Simulation summary

Calculations on the short-circuited CoSi$_{2}$/o-Hf$_{0.5}$Zr$_{0.5}$O$_{2}$/CoSi$_{2}$ heterostructure (polar Pca2_1 phase, Si-terminated electrodes, all layers (001)-oriented) (8 cation planes thick, ordered alloy, fluorite-type CoSi2 strained to fit the film, abrupt single-domain model, polarization counted from cubic fluorite, with 1/2 F added for each outermost cation at its top interface, polarized away from the top interface, at the interface that the polarization points away from) with r²SCAN+rVV10 (remark: not checked against measurements; the electrode is strained by up to 5.1%; an electrode reconstructed) yield an areal density of contacts from the film's Zr to the electrode's Si of 3.8 per nm², a shortest length of contacts from the film's Zr to the electrode's Si of 3.11 Å, a mean length of contacts from the film's Zr to the electrode's Si of 3.11 Å, an areal density of contacts from the film's Hf to the electrode's Si of 3.8 per nm², a shortest length of contacts from the film's Hf to the electrode's Si of 3.36 Å and a mean length of contacts from the film's Hf to the electrode's Si of 3.36 Å.